{"formula": "reaction Ru(EtCp)2* → Ru(cyclo[C(CHCH3)CHCHCHCH])(EtCp)* + H* on Ru(10-11)", "xc": "harmonic transition-state theory on RPBE//rev-vdW-DF2", "remark": "an adsorbate's ring lies on the surface, and has nearly left its metal", "log₁₀(k_−1/s⁻¹), reverse step, per site with θ = 1 for each reacting adsorbate, T = 300 °C": -6.1}
{"formula": "an N vacancy with added O near the interface of Al2O3 on GaN(0001)", "case": "6.2 Å into the GaN from interface 2, the N face, (000-1), of GaN against Al2O3", "xc": "HISS", "remark": "one site in one model; shallow levels aren't counted", "stable charge state q for E_F anywhere in the GaN band gap [e]": 1}
{"formula": "amorphous GaZnO_x (Ga/Zn = 1/2)", "case": "Zn atom (bonded to 4 O; 3.45 Å from the defect) at an O vacancy holding two H (charge +2; as one H on metal and a hydroxyl; the missing O was bonded to 4 Zn; nearest metals Zn at 1.8 Å, Zn at 1.9 Å, Zn at 2.1 Å, Zn at 2.4 Å and Zn at 3.4 Å)", "xc": "LAK on r²SCAN geometries", "remark": "such values missed their lab check; a learned potential made the glass", "C_Q (e²qQ/h) of ⁶⁷Zn [MHz]": 32.9}
{"formula": "alpha-quartz SiO2", "sg": "No. 154", "case": "Sn–S defect pair (Sn_Si–S_O), charge -1, spin 1/2, about C1 symmetry, nucleus: O with 1 Si at 1.58 Å and 1 Sn at 1.98 Å, 1.98 Å from the atom with the most spin", "xc": "r²SCAN on HSE06 geometries", "eQV_zz/h at the ¹⁷O nucleus [MHz]": -4.23, "net unpaired spin inside the atomic Voronoi polyhedron [electrons]": 0.035}
{"formula": "hydroxyl-terminated wurtzite ZnO(0001) with bridging OH at a surface density of 5.6 nm⁻²", "case": "C atom (in C2H5; bonded to 2 H and C, and to Zn of the surface) of reacted ZnEt2 (split into C2H5Zn (on O) and C2H5 (on Zn)), coverage 0.92 × 10¹⁴ cm⁻²", "xc": "PBEsol ΔSCF on r²SCAN+rVV10 geometries", "remark": "its lab check passed, but had no case like this; the slab has an unscreened polarization field; the slab's own field lowers the top's lines by roughly 0.2 eV against the substrate's; other products may be lower", "C 1s BE (vs. E_vac of the adsorbate-free surface, one-point calibration to experiment) [eV]": 286.62}
{"formula": "hydroxylated (010) surface of β-Ga2O3 with terminal and bridging OH densities of 5.8 and 5.8 nm⁻², respectively", "case": "reaction O-Sn(iPr)(NMe2)2* + H2O → O-Sn(iPr)(NMe2)(OH)* + HNMe2 (co-reactant's ligand exchange; following O-H* + Sn(iPr)(NMe2)3 → O-Sn(iPr)(NMe2)2* + HNMe2; the grafted Sn is bonded to one O and two OH of the surface), surface supercell of 1.37 nm²", "xc": "r²SCAN+rVV10", "remark": "this method missed its lab check on barriers; a barrierless path may exist; a higher saddle may lie on the way; the barrier may be largely the molecule's release from another site; the reference surface relaxed to a lower form", "activation barrier relative to the adsorbed state [eV]": 0.98, "ΔE_TS with reactants at infinite separation as reference [eV]": -0.12, "reverse activation energy from the adsorbed products [eV]": 0.40}
{"formula": "one palladium atom incorporated on the silicon sublattice of CoSi at 3.0 Å below the Co/Si-terminated (100) face", "xc": "BEEF-vdW on rescaled rev-vdW-DF2 geometries", "remark": "the same calculation in rev-vdW-DF2 missed its lab check on pure metals; the clean slab may be magnetic", "formation energy of substitutional Pd on the Si site (referenced to the elemental solids) [eV]": 2.20}
{"formula": "HfZrO4", "sg": "P21", "case": "Re on Zr's site, an ordered alloy, with the pure elements as reservoirs", "xc": "hybrid DFT (HSE06)", "remark": "a hybrid suits this metal reservoir poorly; not checked against measurements", "formation energy (E_F = E_g/2) [eV]": 7.51, "ground-state defect charge for E_F − E_V = E_g/2 [e]": 1, "E_form at the VBM (q = +3) [eV]": 1.14, "E_form at the VBM (q = +2) [eV]": 2.74, "E_form at the VBM (q = +1) [eV]": 4.64, "E_form at the VBM (q = 0) [eV]": 7.68}
{"formula": "clean W(110)", "case": "Al atom (bonded to 4 W of the surface) of the adsorbed product of the step AlMe* → Al* + Me* (earlier: AlMe3 monomer dissociates at its bond to Me, then the fragment gives Me to the face), coverage 0.88 × 10¹⁴ cm⁻²", "xc": "PBEsol ΔSCF on r²SCAN+rVV10 geometries", "remark": "its lab check passed, but had no case like this; its calibration, in a metal, may not carry over; the product may have lower forms", "E_B(Al 2p3/2) (E_F = 0, calibrated to one experimental line) [eV]": 71.83}
{"formula": "Cu", "sg": "Fm-3m", "case": "solute Pt on the (111) surface, unreconstructed, with the B step (close-packed, with a triangular microfacet), on the vicinal (332) surface with terraces 11.7 Å wide, one Pt per 7.6 Å of step, with Pt attached to the step as an adatom", "xc": "DFT (PBEsol)", "Δz above the unrelaxed step-edge atoms [Å]": -0.11, "in-plane offset Δx from the unrelaxed step edge in the step-down direction [Å]": 2.08, "minimum Pt-Cu distance [Å]": 2.45}
{"formula": "hydroxylated m-HfO2(001) slab carrying 7.6 bridging OH groups per square nanometre", "case": "reaction O-H* + O-BCl2* → (O)2BCl* + HCl (later ligand exchange; following O-H* + BCl3 → O-BCl2* + HCl; the grafted B is bonded to two O of the surface), simulation cell of area 1.06 nm²", "xc": "HSE06-D3(BJ)//r²SCAN+rVV10", "remark": "r2SCAN+rVV10 missed its lab check on barriers; a lower path may exist; the path ends above the lowest product, and the step's own rise may be far lower; the products lie above the transition state; the saddle covers only part of the step", "overall kinetic barrier (largest E_later − E_earlier over all pairs of states, counting desorption) [eV]": 1.75}
{"formula": "HfSiO4", "sg": "I41/amd", "case": "Si on Hf's site next to Si on Hf's site, charge +1, spin 1/2, about C1 symmetry, nucleus: O with 1 Si at 1.63 Å and 2 Hf at 2.12 to 2.28 Å, 2.8 Å from the atom with the most spin", "xc": "r²SCAN on HSE06 geometries", "remark": "in a test radical the isotropic part was over 25% off the all-electron value", "¹⁷O A_iso [MHz]": -5.71, "electron–nuclear dipolar coupling constant T for ¹⁷O (A∥ = A_iso + 2T) [MHz]": -5.32}
{"formula": "amorphous In-Zn oxide (In:Zn = 1:2)", "case": "In atom (bonded to 4 O; to 5 O without the defect; 2.75 Å from the defect) at an O vacancy holding one H (charge +1; as H on metal; the missing O was bonded to 2 In and 2 Zn; nearest metals Zn at 1.9 Å, In at 2.3 Å, Zn at 2.6 Å, In at 2.7 Å and Zn at 3.1 Å)", "xc": "DFT (r2SCAN)", "remark": "not checked against measurements; a learned potential made the glass; without the cell's charged background, about 0.2 eV higher per unit of positive charge; with the core hole its sign may differ", "initial-state In 1s core-level shift (CLS) from the mean In binding energy in the defect-free film [eV]": 0.30, "initial-state contribution to the In 1s binding energy shift, referenced to the same atom with no defect present [eV]": 0.16}
{"formula": "Mg+Ta co-substituted HfO2 with the tetragonal P42/nmc structure (cation-site fractions: 3.12% Mg, 6.25% Ta)", "case": "no applied stress, one SQS realization with cell contents Hf29Ta2MgO64", "xc": "r²SCAN+rVV10", "remark": "this method missed its lab check; the tetragonal cell is distorted, and is tetragonal only on average; the cell is held, and may deform if free; functionals disagree widely", "mean strain-clamped static permittivity, electronic plus ionic": 93.0, "lowest eigenvalue of the clamped static dielectric tensor": 17.8, "median principal value of the static relative permittivity tensor, constant strain": 72.7, "highest principal static relative permittivity at constant strain": 188.6}
{"formula": "MgO(100) with each replaced O exchanged for 2 Cl, 0.7 per nm², starting from the bare surface", "case": "recoil ejection of MgCl from the surface, 15.18 eV outward normal kick, whole MgCl moiety with shared ligands, anchored by 4 Mg-O and 3 Cl-Mg bonds, Mg 2.45 Å below the highest atom, 1.41 nm² cell, 0 K, 1 trajectory", "xc": "r²SCAN molecular dynamics", "m(MgCl) within the atomic spheres at t = 68.51 fs [Bohr magnetons]": 0.00, "m(MgCl) within the atomic spheres at t = 85.85 fs [Bohr magnetons]": 0.00, "m(MgCl) within the atomic spheres at t = 106.07 fs [Bohr magnetons]": 0.00, "m(MgCl) within the atomic spheres at t = 135.38 fs [Bohr magnetons]": 0.14}
{"formula": "Ta3N5", "sg": "No. 63", "case": "Se atom occupying a N lattice site (Se_N), 8f position, CN = 3 (Ta), average neighbour distance 2.01 Å", "xc": "r²SCAN with HSE06 band edges", "remark": "an unsure finite-size correction; this method missed its lab check", "(5+/3+) thermodynamic transition level above the valence band edge [eV]": 0.60, "(5+/3+) thermodynamic transition level below the conduction band edge [eV]": 1.67}